First-principles data

monoclinic Na2Pb4V2O9 (C2) by r2SCAN+U -> density ρ 6.20 g/cc, energy relative to competing phases 160 meV atom⁻¹
orthorhombic BaCaGe (Pnma) by r2SCAN+rVV10 -> magnetic moment per atom 0.0 Bohr magnetons per atom
hexagonal BaPtZn (P6_3/mmc) by DFT (r2SCAN) -> ΔH_f -0.7 eV per atom
monoclinic AgCo2Cl6 (C2/m) by r2SCAN+U -> ΔH_f -0.9 eV per atom
cubic LuPd2Bi (Fm-3m) by DFT (r2SCAN) -> V/N 20 A^3/atom
tetragonal AgBiOS (P4/nmm) by DFT (r2SCAN) -> ΔH_f -0.7 eV per atom
monoclinic KLaPdO3 (C2/m) by DFT (r2SCAN) -> calculated band gap E_g 0.7 eV
Ac4NiMn3O12 (P4/m) by r2SCAN+U -> magnetic moment per atom 0.7 Bohr magnetons per atom
rhombohedral ScSn2TaO6 (R3m) by PBEsol, harmonic -> minimum PBEsol ω_opt at Γ (< 0 if imaginary) 56 1/cm, highest Γ-point phonon frequency without LO-TO splitting (PBEsol) 804 1/cm, min ω_ph(q) over cell-doubling q (PBEsol, < 0 if imaginary) 23 1/cm, GGA-PBEsol frequency of the leading phonon instability (negative, 0 if absent) 0 1/cm, highest phonon frequency calculated with PBEsol 804 1/cm, average phonon frequency (PBEsol) 296 1/cm
LiV2O5 (Cmc21) by r2SCAN+U -> maximum atomic magnetic moment μ_max 0.62 μB
VRh3Ir4 (P4/mmm) by DFT (r2SCAN) -> magnetic moment per atom 0.0 Bohr magnetons per atom
monoclinic K3AgSnS4 (P2/c) by DFT (r2SCAN) -> density ρ 2.84 g/cc, energy relative to competing phases 97 meV atom⁻¹, atomization energy per atom 3.20 eV per atom
orthorhombic K2PdS2 (Immm) by hybrid DFT (HSE06) -> calculated band gap E_g 2.3 eV
triclinic Ca2Hf3Zr2O12 (P-1) by DFT (PBE) -> magnetic moment per atom 0.0 Bohr magnetons per atom
triclinic Mn(OH)3 (P1) by r2SCAN+rVV10 -> density ρ 3.40 g/cc, energy relative to competing phases 31 meV atom⁻¹, atomization energy per atom 4.15 eV per atom
rhombohedral Y2Os3Al (R-3m) by DFT (r2SCAN) -> density ρ 11.88 g/cc, atomization energy per atom 6.44 eV per atom, DOS at the Fermi level 0.81 per eV per atom